Computed values

[PBE+U] CsLiVO3 (Cmcm): lattice parameter a = 5.520 angstrom, b = 13.85 angstrom, unit cell dimension c = 5.463 angstrom
[r²SCAN] titanium tungsten nitride (TiWN2) (Pmm2): lattice parameter a = 2.790 angstrom, b = 2.863 angstrom, unit cell dimension c = 4.949 angstrom, D_calc = 10.91 g/cm3, mean nearest-neighbour (NN) spacing = 2.149 angstrom
[PBE+U] cesium chromium fluoride (CsCr3F10) (Fm-3m): lattice parameter a = 11.01 angstrom
[GGA-PBEsol] copper mercury sulfide (CuHg3S4) (Pmm2), -2% isotropic strain within the (010) plane: lattice parameter a = 3.898 angstrom, b = 8.242 angstrom, unit cell dimension c = 5.579 angstrom, D_calc = 7.352 g/cm3, mean nearest-neighbour (NN) spacing = 2.378 angstrom, shortest S–X distance (X in the first shell) = 2.245 angstrom